First-principles data

compound; space group; case; theory; remark; result; measured
NiAg2W3; P4/mmm, #123; -; HSE03; -; "DOS within ~0.2 eV of EF 0.637 states/eV per atom; polycrystalline shear modulus in the Voigt-Reuss-Hill approximation 68.25 GPa; Hill-averaged Young's modulus 185.7 GPa; elastic tensor component C11 441.2 GPa; elastic tensor component C12 119.0 GPa; elastic tensor component C13 150.2 GPa"; -
Sb2S3; R-3c, #167; under 0.5 GPa; GLLB-SC; doubtful; average electron effective mass 0.38 m₀; -
HfZrNi2Au2Al2; P3m1; -; PET-OMat-S (machine-learned potential); -; formation energy from the elements -0.60 eV atom⁻¹; -
C12H12O4; C2/m, #12; under 1.5 GPa; HSE06+D3(BJ); -; lowest zone-center optical phonon frequency (negative if imaginary) 37.64 cm⁻¹; -
C17H22B10; P-1, #2; under 0.5 GPa; r²SCAN+D3(BJ); doubtful: the cell isn't fully relaxed; hole effective mass mh* harmonically averaged over directions 4.213 m₀; -
BiAgTe2; R3m, #160; -; optPBE-vdW; -; lowest zone-center optical phonon frequency (negative if imaginary) 14.83 cm⁻¹; -
Hg2Cd2MgS5; R3m, #160; under 4 GPa; DFT (r2SCAN); -; hole effective mass mh* harmonically averaged over directions 0.305 m₀; -
Be2F3I; Cm; +1% uniaxial strain along [010]; r²SCAN+D3(BJ); -; V/N 18.8 Å^3/atom; -
ZnBe2BaB2O6F2; P-3, #147; -; DFT (PBEsol); -; formation energy from the elements -2.77 eV atom⁻¹; -
Ga5Cu3Ru; I-4m2, #119; under 5 GPa; CHGNet 0.3.0 (machine-learned potential); doubtful: it relaxed to a cell whose proportions differ from the given one's by over 8%; V/N 15.5 Å^3/atom; -
Al2MgO4; R3m, #160; -3.6% uniaxial strain parallel to [11-20]; LAK; -; computed lowest direct bandgap 5.864 eV; -
NdHI2; R3m, #160; -; MACE-MPA-0+D3(BJ) (machine-learned potential); "not the ground state; without LO-TO splitting"; ω_max(Γ) 954 cm⁻¹; -
La2P4O8BrCl; I4/mmm, #139; -; MS0; doubtful: the gap is so narrow that the bands may be crossed or inverted; computed lowest direct bandgap 0.613 eV; -
pyrite-type MnTe2; -; -; SCAN+rVV10; -; formation energy from the elements -0.30 eV atom⁻¹; formation enthalpy = -30 kcal/mol (298 K)
Al4Ga4Te3SeS4; P3m1, #156; -4.5% uniaxial strain parallel to [11-20]; HSE06+D3; -; mean transverse normal strain 0.968 %; -
Al4CuPtBa2; Amm2, #38; -; HSEsol; -; computed electronic band gap 0.00 eV; -